DFT results

Task: estimate the HISS result for the (11-20) surface of SrLaZn2Si2 [P-3m1] (8.4 Å film) (remark: doubtful: it includes the strain energy of another functional's geometry).
Answer: E_surf 1.2 J/m^2

Q: What does rMS-RPBEl give for silver on the iridium site in A15 Cr₃Ir (1 out of 8)?
A: The DOS within ~0.4 eV of EF is 1.295 states/eV per atom.

Task: estimate the PBEsol result for a neutral La vacancy in La2PtAl3 [R-3m] (24-atom cell).
Answer: DOS within ~0.4 eV of EF 0.614 states/eV per atom

Q: What does HSE06 give for a (11-20) film of SrAl (about 9 Å thick, with Ga for the outermost Al)?
A: The DOS within ~0.2 eV of EF is 0.737 states/eV per atom.

Q: What does PBEsol give for Ti₄C₂PSe [P6̄m2, No. 187] (remark: without LO-TO splitting)?
A: The highest optical phonon frequency at Γ is 597 cm⁻¹.

Q: What does r²SCAN+D3(BJ) give for TiSn₂S₆ [R3̄, No. 148]?
A: The formation energy per atom is -0.8 eV/atom.

Task: estimate the HISS result for Mg5P8 [C2/m].
Answer: computed largest energy gap near the Fermi level 1.584 eV and computed HOMO-LUMO gap 1.584 eV

Task: estimate the PBEsol result for AgAuSn [F-43m].
Answer: c44 9.65 GPa, isotropic Poisson ratio (VRH) 0.463, longitudinal sound speed in the polycrystalline material 3.032 km s⁻¹, isotropic aggregate VS 0.794 km s⁻¹ and θD from elastic constants 96.63 K

Q: What does PET-OMAD-S (machine-learned potential) give for H substituting for Ge (site 3 of 3) in Sn3Ge3Si8 [R3m] (1 in 9)?
A: The substitutional energy is 1.5 eV.

Q: What does LDA give for TaRhSi [Pnma, No. 62]?
A: The DOS within ~0.4 eV of EF is 0.354 states/eV per atom.

Q: What does LC-ωPBE+SOC give for oxygen on the sulfur site in Cu₂CdGeS₂Te₂ [Fmm2, No. 42] (1 out of 8)?
A: The computed largest energy gap near the Fermi level is 5.243 eV and the computed HOMO-LUMO gap is 5.243 eV.

Task: estimate the PBEsol result for the (001) surface of BeTlBr₃ [C2/m, No. 12] (film thickness 16.3 Å).
Answer: EA 3.1 eV

Q: What does PBEsol give for the (010) surface of Ag2CuAl2 [Imm2] (3.8 Å film) (remark: doubtful)?
A: The DOS within ~0.2 eV of EF is 0.373 states/eV per atom.

Q: What does HSE06 give for the (112̄0) surface of NaBeP [P6̄m2, No. 187] (film thickness 9.1 Å)?
A: The IP is 4.2 eV.

Q: What does PBEsol+DMFT give for ZrPdHg2 [P4/mmm]?
A: The maximum PM-phase persistent d-shell moment is 0.022 μB, the largest unscreened (instantaneous) d-shell local moment is 0.704 μB and the mass enhancement m*/m is 1.006.

Q: What does PET-OMAD-S (machine-learned potential) give for a neutral yttrium vacancy in YRh₂Sn [P6₃/mmc, No. 194] (32-atom host supercell, chemical potentials taken from the elemental phases)?
A: The E_f is 4.6 eV.